r2SCAN+rVV10 run on C10H9BrCuNS (P-1, no. 2) finished: mean Bader charge (N) = -1.31 e, mean Bader charge (H) = 0.06 e, mean Bader charge (Cu) = 0.52 e, mean Bader charge (C) = 0.05 e, mean Bader charge (S) = 0.27 e, mean Bader charge (Br) = -0.60 e
hybrid DFT (HSE06) run on PdCdK2F6 (Fm-3m, no. 225) finished: calculated least direct gap = 3.47 eV
DFT (r2SCAN) run on Rh2NbYSb2 (Pmn2_1, no. 31) finished: bulk modulus = 129 GPa
DFT (r2SCAN) run on CuGe2SiP4 (I-42m, no. 121) finished: unscreened plasma energy of free electrons = 3.76 eV, least unscreened plasma energy over polarisations = 3.23 eV, lowest plasmon = 1.30 eV, width of clear window above plasmon = 0.00 eV, sunlight absorbed by an opaque piece = 59 %, daylight through a 10 nm film = 40 %
DFT (r2SCAN) run on Zn2In2Sn (P4/mbm) finished: plasma frequency = 8.23 eV, rms Fermi velocity = 11.5 ×10⁵ m/s, resistivity times mean free path = 8.86 ×10⁻¹⁶ Ω m², lowest plasma frequency = 7.85 eV, highest plasma frequency = 8.42 eV, resistivity times mean free path along best axis = 8.42 ×10⁻¹⁶ Ω m²
r2SCAN+rVV10 run on C20H18N4O12S2 (P-1) finished: field gradient Vzz (S) = 2.11 ×10²¹ V/m², field gradient's asymmetry (S) = 0.74, quadrupole coupling size (S) = 3.54 MHz, highest NQR line (S) = 1.92 MHz
DFT (r2SCAN) run on Ag5Al2 (C2/m) finished: shear modulus = 27.8 GPa, Young's modulus = 76.9 GPa, Poisson ratio = 0.38, density = 8.48 g/cm³, hydrostatic bulk modulus = 108 GPa, universal anisotropy index = 4.5
DFT (r2SCAN) run on EuZrB2O6 (R-3, no. 148) finished: electron mass (in the ab plane) = 1.6 m_e, electron mass (along c) = 1.7 m_e
DFT (r2SCAN) run on ZnIr4Ca2As3 (P-4m2, no. 115) finished: nearest neighbours (Ir–As) = 2.36 Å, nearest neighbours (Ir–Zn) = 2.49 Å, nearest neighbours (Ca–Ir) = 3.16 Å
DFT (r2SCAN) run on RuOF (P4_2/m, no. 84) finished: elastic constant (C11) = 326 GPa, elastic constant (C12) = 32.0 GPa, elastic constant (C13) = 147 GPa, elastic constant (C33) = 329 GPa, elastic constant (C44) = 53.3 GPa, elastic constant (C66) = 14.3 GPa
r2SCAN+rVV10 run on PtAgBi2 (P-3m1) finished: volume = 24 Å³ per atom
DFT (r2SCAN) run on GaMgLa2 (Cmcm, no. 63) finished: energy of formation = -0.4 eV per atom
r2SCAN+SOC run on Ti2K6O7 (P2_1/c, no. 14) finished: valence spin splitting = 0.00 meV, valence spin splitting coefficient α = 0.00 eV Å, conduction spin splitting = 0.00 meV, conduction spin splitting coefficient α = 0.00 eV Å
DFT (r2SCAN) run on TcNa3F8 (Pm-3m, no. 221) finished: calculated band gap = 2.6 eV
DFT (r2SCAN) run on ZrRhBa2O6 (Fm-3m, no. 225) finished: net moment = 0.1 μB per atom
r2SCAN+rVV10 run on BiSnAsS (Pmm2, no. 25) finished: permittivity at 633 nm (ε1) = 5.4, permittivity at 633 nm (ε2) = 38
DFT (r2SCAN) run on Zr5YO12 (P1, no. 1) finished: hole mass (at 40° from the normal to the bc plane) = 2.5 m_e, hole mass (at 35° from b) = 4.0 m_e, hole mass (at 21° from the normal to the ab plane) = 10 m_e
DFT (r2SCAN) run on IrCo2Zr3 (Cmmm, no. 65) finished: states at the Fermi level = 0.60 per eV per atom
r2SCAN shifted to the HSE06 gap run on Na6H5F (C2/m) finished: refractive index at long wavelengths = 1.60, electronic permittivity = 2.54, refractive index at 589 nm = 1.63, birefringence at long wavelengths = 0.001, birefringence at 589 nm = 0.001, Abbe number = 22
r2SCAN+rVV10 run on OsHg2NaO4 (I-4m2, no. 119) finished: energy above hull = 168 meV/atom, cohesive energy = 3.70 eV/atom, density = 6.28 g/cm³, formation energy with spin-orbit coupling = -0.847 eV/atom
r2SCAN+rVV10 run on Np2UCs2S6 (C2/m, no. 12) finished: mean Bader charge (Cs) = 0.81 e, mean Bader charge (U) = 2.08 e, mean Bader charge (Np) = 1.90 e, mean Bader charge (S) = -1.25 e
hybrid DFT (HSE06) run on NbFrCl6 (C2/c, no. 15) finished: calculated band gap = 3.4 eV
r2SCAN+rVV10 run on In2TbPmTe4 (P2/m, no. 10) (remark: 4f levels left out) finished: calculated band gap = 0.0 eV
r2SCAN+rVV10 shifted to the HSE06 gap run on C11H6N2O (P21/c) finished: refractive index at long wavelengths = 1.80, electronic permittivity = 3.26, refractive index at 589 nm = 1.87, birefringence at long wavelengths = 0.349, birefringence at 589 nm = 0.387, Abbe number = 16